crystal, space group, system, functional, remark, formation enthalpy [eV]
rhombohedral NbTiC2, "R-3m, #166", "neutral Ti antisite on the Nb site, 28-atom supercell, elemental reference states", PBE, doubtful: it includes the strain energy of another functional's geometry, -0.6
MnNiF4, Cmmm, "neutral Mn vacancy, 24-atom cell, from the pure elements", r2SCAN+rVV10, doubtful: it includes the strain energy of another functional's geometry, 4.8
trigonal Ga6P5As, "P3m1, #156", "neutral missing Ga atom (site 6 of 6), 36-atom supercell, elemental reference states", PBE, doubtful: it includes the strain energy of another functional's geometry, 2.5
WTaTe4, P-6m2, "neutral W vacancy, 24-atom cell, from the pure elements", rev-vdW-DF2, -, 2.2
trigonal TaMo3S6Se2, "P3m1, #156", "neutral Se antisite on the S site (site 1 of 6), 36-atom supercell, elemental reference states", PBE+D3(BJ), -, 0.5
monoclinic Mo4Se7Te, "Pm, #6", "neutral missing Mo atom (site 2 of 4), 24-atom supercell, elemental reference states", vdW-DF-C09, doubtful: it includes the strain energy of another functional's geometry, 4.4
monoclinic KCsCl2, "P21/m, #11", "neutral Cs antisite on the K site, 32-atom supercell, elemental reference states", PBE+D3(BJ), doubtful: it includes the strain energy of another functional's geometry, 0.5
triclinic MnSb2Se4, "P-1, #2", "neutral native Sb interstitial, 28-atom supercell, elemental reference states", r2SCAN+rVV10, not the ground state; doubtful: it includes the strain energy of another functional's geometry, 1.7
orthorhombic WB4 (tungsten tetraboride), "Immm, #71", "neutral missing B atom, +1.5% biaxial (001) strain, 40-atom supercell, W-rich conditions", PBEsol, -, 2.3
orthorhombic Al5LiO8, "Pmna, #53", "neutral missing Al atom (site 3 of 3), 28-atom supercell, elemental reference states", r2SCAN, doubtful: it includes the strain energy of another functional's geometry, 13.0
rhombohedral AlGaNAs, "R3m, #160", "neutral missing As atom, 28-atom supercell, elemental reference states", PBE, -, -0.5
VN, P63/mmc, "neutral V vacancy (site 2 of 2), 32-atom cell, N-rich", PBE, -, 1.2
tetragonal Zn4GeSiO8, "I-4, #82", "neutral native O interstitial, 42-atom supercell, elemental reference states", PBE, -, 1.9
Sn4S5Se3, Pm, "neutral S vacancy (site 5 of 5), 24-atom cell, from the pure elements", PBE+D3, -, 1.5
rutile (titania), -, "neutral missing O atom, in the oxygen-rich limit, using a cell of 24 atoms", PBE, -, 4.5
Hf3ZrO8, Pmm2, "neutral O vacancy (site 3 of 6), 24-atom cell, from the pure elements", MACE-MPA-0 (machine-learned potential), -, 5.8